Computed values

TiAu4 [I4/m], +0.75% uniaxial strain along [100]; EAM (force field); energy relative to the unstrained cell: 0.138 meV/atom; uniaxial stress, positive in tension: 0.342 GPa
intermetallic V4Ni [C2/m, #12], ε_biax = -3% in the (001) plane; PET-OMat-S (machine-learned potential); energy relative to the unstrained cell: 14.41 meV/atom; mean in-plane stress, positive in tension: -5.993 GPa
Nowotny–Juza ZnLiAs, under uniaxial strain of -2% in the [110] direction; SevenNet-l3i5 (machine-learned potential); energy relative to the unstrained cell: 1.781 meV/atom; uniaxial stress, positive in tension: -1.586 GPa
ordered Sn0.25Si0.75 [Pmmn, #59], under uniaxial strain of -4.5% in the [010] direction; r2SCAN; energy relative to the unstrained cell: 21.63 meV/atom; uniaxial stress, positive in tension: -6.697 GPa
TeSe2 [C2/m], -4.5% biaxial strain in the (100) plane; r2SCAN+D3(BJ); energy relative to the unstrained cell: 37.04 meV/atom; mean in-plane stress, positive in tension: -3.830 GPa
Ga2Se2S [Cm, #8], ε_biax = -4.5% in the (100) plane; rVV10; energy relative to the unstrained cell: 31.79 meV/atom; mean in-plane stress, positive in tension: -3.857 GPa
PbLaO2Br [I4mm, #107], ε_biax = +2% in the (001) plane; r2SCAN; energy relative to the unstrained cell: 6.577 meV/atom; mean in-plane stress, positive in tension: 2.324 GPa
Ba2BeN2 (barium beryllium nitride) [I4/mmm, #139], +1.5% strain along the [100] axis, no transverse cell relaxation; mBEEF; energy relative to the unstrained cell: 1.000 meV/atom; uniaxial stress, positive in tension: 1.432 GPa
In3Al2AsSb4 [R3m], -2% biaxial strain in the (10-10) plane; SevenNet-0 (machine-learned potential); energy relative to the unstrained cell: 5.066 meV/atom; mean in-plane stress, positive in tension: -1.249 GPa
ordered Mg0.5Zn0.5S [P3m1, #156], under uniaxial strain of +3% in the [1-100] direction; PET-MAD-S 1.6 (machine-learned potential); energy relative to the unstrained cell: 4.052 meV/atom; uniaxial stress, positive in tension: 2.121 GPa
NaIn2GaI4 (sodium indium gallium iodide) [P2/m, #10], under uniaxial strain of -0.75% in the [001] direction; TM (remark: doubtful: the differences between the cells may be largely numerical noise or rounding); energy relative to the unstrained cell: 0.030 meV/atom; uniaxial stress, positive in tension: -0.100 GPa
LiSrZnF6 [P312], +1.5% biaxial strain in the (0001) plane; MACE-MPA-0 (machine-learned potential); energy relative to the unstrained cell: 1.503 meV/atom; mean in-plane stress, positive in tension: 1.120 GPa
InGaZnO4 (indium gallium zinc oxide) [R3m, #160], +2% biaxial strain parallel to (0001), zero out-of-plane strain; optPBE-vdW; energy relative to the unstrained cell: 9.626 meV/atom; mean in-plane stress, positive in tension: 6.327 GPa
ordered AlP0.25As0.75 [P-4m2, #115], +3% biaxial strain parallel to (001), zero out-of-plane strain; PBEsol+D3(BJ); energy relative to the unstrained cell: 20.41 meV/atom; mean in-plane stress, positive in tension: 4.745 GPa
BaAg2TiF8 (barium silver titanium fluoride) [P2/m, #10], ε_biax = -0.75% in the (100) plane; r2SCAN+rVV10; energy relative to the unstrained cell: 0.545 meV/atom; mean in-plane stress, positive in tension: -0.767 GPa
2H-Ge, strained +4.5% in shear between [0001] and [11-20]; Tersoff (force field); energy relative to the unstrained cell: 7.596 meV/atom; shear stress: 2.368 GPa